Simulation summary

Within r²SCAN ΔSCF on r²SCAN+rVV10 geometries, an O atom (in ClMoO2; bonded to Mo) of reacted MoO2Cl2 (split into ClMoO2 (on Ga and O) and Cl (on Zn)) on bare non-crystalline InGaZnO₄ (surface concentration Γ = 0.86 nm⁻²) (remark: its lab check passed, but had no case like this; one small patch, and a learned potential made the glass; other products may be lower) is found to have an initial-state part of the O 1s shift (relative to the substrate's own line) of 1.78 eV.
a single gas-phase pair of neutral Kr and Ir atoms (lowest-lying state found, central collision (b = 0), energy in the centre-of-mass frame) was studied in scalar-relativistic MP2 (remark: not checked against measurements; lacks spin-orbit coupling, which matters here), where its distance of closest approach (at 1 eV) equals 2.100 Å, its distance of closest approach (at 3 eV) equals 1.917 Å, its distance of closest approach (at 10 eV) equals 1.681 Å, its distance of closest approach (at 30 eV) equals 1.444 Å and its distance of closest approach (at 100 eV) equals 1.177 Å.
an O vacancy near the interface of SiO2 on Si(111) (2.5 Å into the amorphous SiO2 from interface 2, at a site bonded to 2 Si) was studied in HSE06 (remark: one site in one model; one charge is only metastable; a lower state of another sort isn't counted; this method missed its lab check; includes rebonding), where its mass-weighted displacement ΔQ between the charge states (+1/0) equals 8.8 amu^½ Å.
The reaction Ru(tmm)(CO)3 → C7H5O3Ru* + H* (by C-H scission; Ru(tmm)(CO)3 = tricarbonyl(trimethylenemethane)ruthenium) at a full inhibitor layer of pyridine (bound by pyridine → C5H4N* + ½ H2; 4.7 per nm²) on bare W(110) (1.48 nm² cell) was studied in r²SCAN+rVV10 (remark: not checked against measurements; the inhibitors move aside, over an unknown barrier; the top may be a constrained point on the way into the layer), where its transition-state energy (relative to the separated reactants) equals 2.07 eV and its shift of the transition-state energy by the inhibitor (inhibited less uninhibited surface, each at its best site) equals 7.85 eV.
Within scalar-relativistic r²SCAN, a single gas-phase pair of neutral K and Se atoms (for the lowest-energy unrestricted determinant found) is found to have a net number of unpaired spins (1.8 Å apart) of 1, a net number of unpaired spins (2 Å apart) of 1, a net number of unpaired spins (2.2 Å apart) of 1 and a net number of unpaired spins (2.4 Å apart) of 1.
Within PBEsol ΔSCF on r²SCAN+rVV10 geometries, a Cl atom (bonded to Ta; Cl-Ta 2.34 Å) of intact adsorbed TaCl5 on O-covered Ir(111) (0.25 ML, fcc sites, 2×2) (surface concentration Γ = 0.98 nm⁻²) (remark: its lab check passed, but had no case like this; at best metastable, as a reacted form is lower; a bond of the surface opens) is found to have a core-level Cl 2p3/2 binding energy (from the Fermi level, calibrated to one measured line) of 197.59 eV.
Within HSE06-D3(BJ)//r²SCAN+rVV10, bis(acetylacetonato)dicarbonylruthenium adsorbed on a full inhibitor layer of bis(dimethylamino)dimethylsilane (bound by SiMe2(NMe2)2 + H* → SiC4H12N* + C2H7N; 0.7 per nm²) on methylated a-SiO₂ slab modeling SiOCH, bearing 2.8 Si-CH₃ groups and 1.4 OH groups per nm² (lateral cell area: 1.45 nm²) (remark: not checked against measurements; one patch of a glass that a learned potential made; the slab may have a lower form) is found to have a molecular adsorption energy (negative if bound) of -0.90 eV.
Within scalar-relativistic r²SCAN, an isolated pair of neutral V and Kr atoms (lowest electronic state found, head-on collision, by centre-of-mass energy) (remark: not checked against measurements) is found to have a distance of closest approach (at 1000 eV) of 0.558 Å and a distance of closest approach (at 3000 eV) of 0.3872 Å.
the asymmetric 27.8° grain boundary (2 -8 7)/(-10 4 1) (Σ13) in L12 Al3Sc was studied in r²SCAN (remark: not checked against measurements), where its grain boundary energy equals 1.06 J/m².
the gas-phase dissociative electron attachment e⁻ + SiCl3(NMe2) → SiCl2(NMe2)⁻ + Cl was studied in B2GP-PLYP-D3(BJ)//ωB97X-D3(BJ) (remark: not checked against measurements), where its thermochemical threshold energy at 0 K equals 2.46 eV.
the gas-phase bond fission As₂H₄ → 2 AsH₂ (parent molecule: diarsane) was studied in CCSD(T)//ωB97X-D3(BJ) (remark: not checked against measurements), where its bond dissociation energy at 0 K equals 1.97 eV.
An O atom (bonded to 3 Ga at 1.85 to 1.89 Å) in amorphous oxide of In and Ga in the atomic ratio 1:5 (melt-quench model no. 1, without defects) was studied in r²SCAN (remark: such values missed their lab check; a learned potential made the glass), where its quadrupole coupling C_Q of ¹⁷O equals 5.76 MHz and its field-gradient asymmetry η equals 0.19.
Within DD-RSH-CAM, Pt at the Ge position in zinc-blende GeSi (remark: a charge may not be stable) is found to have a lowest stable charge of -2 e.
Within r²SCAN, the asymmetric 44° (1 0 1)/(4 3 5̄) bicrystal boundary in Ru₂Al₃ (Os₂Al₃ prototype) is found to have an excess volume per area of 0.35 Å, a shortest Al-Al distance of 2.57 Å, a shortest Al-Ru distance of 2.36 Å and a shortest Ru-Ru distance of 2.60 Å.
An O atom (bonded to 2 In and 2 Ga; 3.43 Å from the defect) at interstitial H (charge +1; as a hydroxyl; nearest metals In at 2.6 Å, Ga at 2.8 Å, In at 2.8 Å, Ga at 3.0 Å and Ga at 3.0 Å) in amorphous oxide of In and Ga in the atomic ratio 1:1 was studied in r²SCAN (remark: not checked against measurements; a learned potential made the glass; without the cell's charged background, about 0.2 eV higher per unit of positive charge; with the core hole its sign may differ), where its initial-state O 1s binding-energy shift (relative to its element's mean in the defect-free film) equals 0.41 eV and its initial-state O 1s binding-energy shift (relative to the same atom without the defect) equals 0.60 eV.
the gas-phase reaction Fe(guan)2 → Fe(guan) + guan (guan: N,N'-diisopropyl-2-dimethylamidoguanidinato) was studied in ωB97M-V//PBE0-D3(BJ) (remark: not checked against measurements; a ground state's spin is unsure), where its bond dissociation enthalpy at 298 K equals 428.8 kJ/mol, its Gibbs energy of reaction at 298 K and 1 bar equals 363 kJ/mol, its Gibbs energy of reaction at 500 K and 1 bar equals 316 kJ/mol and its Gibbs energy of reaction at 700 K and 1 bar equals 269 kJ/mol.
Within PBEsol, rock salt-type GaN:Ca,Ta (4.17% Ca, 2.08% Ta, relative to all cations) (stress-free, Ga₄₅Ca₂TaN₄₈ SQS supercell, one configuration) (remark: not checked against measurements) is found to have a lattice constant a of 4.256 Å.
the Co(CO)₄* fragmentation step giving Co(CO)₃* + CO* on an Co(0001) slab was studied in harmonic transition-state theory on optB88-vdW//rev-vdW-DF2 (remark: the same calculation in rev-vdW-DF2 missed its lab check on barriers; a ligand is bound by another atom than usual; it probably has a faster way to split; further bonds break past the saddle), where its log10 of the forward rate constant in s⁻¹ (200 °C) equals 11.0, its log10 of the forward rate constant in s⁻¹ (300 °C) equals 11.4, its log10 of the forward rate constant in s⁻¹ (400 °C) equals 11.7 and its log10 of the backward rate constant in s⁻¹ (300 °C, per site at unit coverages) equals 8.8.
A complex of N at the O position and Mg at the Hf position in orthorhombic HfO₂ in Pca2₁ (lowest-energy structure taken separately for each charge) was studied in HSE06 (remark: not checked against measurements), where its change in formation energy at a hydrostatic volume change of -1.5% (charge +3, Fermi level at the valence band top) equals 146 meV, its change in formation energy at a hydrostatic volume change of +1.5% (charge +3, Fermi level at the valence band top) equals -169 meV, its change in formation energy at -2% biaxial strain in the (001) plane (charge +3, Fermi level at the valence band top) equals 227 meV, its change in formation energy at +2% biaxial strain in the (001) plane (charge +3, Fermi level at the valence band top) equals -289 meV, its change in formation energy at -1% strain under uniaxial stress along [100] (charge +3, Fermi level at the valence band top) equals 59 meV and its change in formation energy at +1% strain under uniaxial stress along [100] (charge +3, Fermi level at the valence band top) equals -68 meV.
CN* on Mo(321) (simulation cell of 1.11 nm² in the surface plane) was studied in optB88-vdW//rev-vdW-DF2, where its mean formation energy per adsorbate (0.9 per nm², against CH4(g), NH3(g) and H2(g)) equals 0.38 eV, its mean formation energy per adsorbate (2.7 per nm², against CH4(g), NH3(g) and H2(g)) equals 0.35 eV, its mean formation energy per adsorbate (5.4 per nm², against CH4(g), NH3(g) and H2(g)) equals 0.37 eV, its mean formation energy per adsorbate (6.3 per nm², against CH4(g), NH3(g) and H2(g)) equals 0.51 eV, its mean formation energy per adsorbate (8.1 per nm², against CH4(g), NH3(g) and H2(g)) equals 0.77 eV and its mean formation energy per adsorbate (9.0 per nm², against CH4(g), NH3(g) and H2(g)) equals 0.90 eV.
Within transition-state theory on optB88-vdW//r²SCAN+rVV10, the reaction [C2H5O]* + MoCl5 → Cl* + [C2H5O]MoCl4 at a full inhibitor layer of ethanol (bound by EtOH + OH* → C2H5O* + H2O; 5.6 per nm²) on native copper oxide modeled as Cu₂O(100) with 5.6 bridging OH nm⁻² (A = 1.43 nm², P = 10 Pa) (remark: not checked against measurements; from a constrained structure, not a true saddle; other bonds change too; the adsorbed precursor is ionized, so this holds only at about one per cell; with estimated vibrations) is found to have a log10 of the net rate per site in s⁻¹, ignoring competing reactions (250 °C) of -0.3, a log10 of the net rate per site in s⁻¹, ignoring competing reactions (400 °C) of -0.2 and a log10 of the net rate per site in s⁻¹, ignoring competing reactions (550 °C) of 0.0.
Within PBEsol ΔSCF on r²SCAN+rVV10 geometries, an N atom (in C5H16NSi, which has no bond to the surface; bonded to H, 2 C and Si; donating an H bond to O) of reacted SiMe3(NMe2) (turned into C5H16NSi (with H from the slab, with no bond to the surface)) on hydroxylated anatase TiO₂(001) surface (4.7 terminal OH/nm²) (surface concentration Γ = 0.78 nm⁻²) (remark: its lab check passed, but had no case like this; the real surface's full reconstruction is left out; other products may be lower) is found to have a core-level N 1s binding energy (from the vacuum level of the adsorbate-free surface, calibrated to one measured line) of 406.63 eV.
Within r²SCAN, an N vacancy in the near-interface region of SiO₂ on polar-face GaN (5.9 Å inside GaN from its N-polar (0001̄) interface with SiO₂ (interface 2), bonded to 4 Ga) (remark: one site in one model; shallow levels aren't counted) is found to have a stable charge across the gap of GaN of 1 e.
The reaction Si3H8 → SiH(SiH3)2* + H* on amorphous Al2O3 with 7.2 OH per nm² (1.11 nm² cell, gas at 10 Pa) was studied in transition-state theory on optB88-vdW//r²SCAN+rVV10 (remark: r2SCAN+rVV10 missed its lab check on sticking probabilities; a higher saddle may lie on the way; a product has no bond to the surface, and might desorb; includes a surface proton's move; one patch of a glass that a learned potential made; the product can fall back, so it assumes a further step that takes 1 s; the slab has a lower form; with estimated vibrations), where its log10 of the net rate per site in s⁻¹, ignoring competing reactions (150 °C) equals -11.1, its log10 of the net rate per site in s⁻¹, ignoring competing reactions (250 °C) equals -11.8, its log10 of the net rate per site in s⁻¹, ignoring competing reactions (350 °C) equals -12.3 and its log10 of the net rate per site in s⁻¹, ignoring competing reactions (450 °C) equals -12.6.